First-principles data

Formula; Case; Method; Remark; Isotropic ²⁹Si hyperfine coupling a [MHz]; Axial ²⁹Si hyperfine coupling b (A∥ = a + 2b) [MHz]
Si-I; defect pair of substitutional Ge and Cr at an interstitial site (Ge_Si–Cr_i), charge +1, spin 5/2, about C2v symmetry, nucleus: Si with 4 Si at 2.35 to 2.36 Å, 4.53 Å from the atom with the most spin, mean of 4 alike; HSE; the isotropic part lacks core polarization; -2.28; -0.20